Simulation summary

tetragonal In5LaY4 (space group P4/mmm), Hf-on-Y substitution (Hf_Y) (site 1 of 2), 1/16 substitution
functional: HISS
density of states within about 0.4 eV of the Fermi energy: 0.457 states/eV per atom